orthorhombic CdHg4STe4(100) surface (Imm2), 4.5 Å film | GAM | calculated lowest direct band-gap energy E_dir: 1.425 eV
trigonal Mn6Fe3CoGe6 (P312) | MACE-MPA-0 (machine-learned potential) | bulk modulus B0: 104 GPa
orthorhombic AuAg14Zn (Amm2), neutral gold on the silver site (Au(Ag)) (site 6 of 7), 32-atom cell | HSE | average DOS within approximately ±0.4 eV of the Fermi level: 0.216 states/eV per atom
VPd5As (P4/mmm) | GGA-PBEsol | average DOS within approximately ±0.4 eV of the Fermi level: 0.777 states/eV per atom | spin polarisation in the vicinity of the Fermi level: 62.33 % | maximum atom-resolved spin moment: 1.633 μ_B
monoclinic Sc6PAs5 (C2/m) | HSE | average DOS within approximately ±0.4 eV of the Fermi level: 0.090 states/eV per atom
1T-VSe2 | rVV10 | net magnetization: 0.26 μ_B/atom
In4GaP2As3 (C2), (100) surface, 9.3 Å film | GGA-PBEsol | VBM depth below vacuum: 4.55 eV
rhombohedral Co4PtNi2 (R3m) | r²SCAN | unit cell dimension a: 2.556 Å | cell parameter along the c axis: 43.05 Å | ρ: 11.21 g/cc | mean nearest-neighbour distance: 2.474 Å | closest atom–atom distance: 2.455 Å